{"formula": "Ga2AlAsS3", "sg": "Cm, monoclinic", "xc": "DFT (r2SCAN)", "average distance from S to its 2 nearest neighbors [Å]": 2.284}